Crystal, Space group, Method, Result
TiPuCa2N4, "P2/m, no. 10", r2SCAN, formation energy -1.47 eV/atom
RbK2O3N, "I4cm, no. 108", r2SCAN, energy above hull 35 meV/atom; cohesive energy 3.30 eV/atom; density 2.63 g/cm³
K2Ni3Se4, Fmmm, r2SCAN, formation energy -0.74 eV/atom
Zr3Pd2Al, P4/mmm, r2SCAN, mean Bader charge (Zr) 1.13 e; mean Bader charge (Pd) -1.29 e; mean Bader charge (Al) -0.81 e